Calculated properties

[MACE-MPA-0 (machine-learned potential)] TiCoAgAl in P4mm, no. 99, (001) biaxial strain, ε = -1.2%: average volume per atom = 14.5 Å^3/atom
[MACE-MPA-0 (machine-learned potential)] IrCo3Si4 in R3, no. 146, (0001) biaxial strain, ε = -1%: average volume per atom = 11.3 Å^3/atom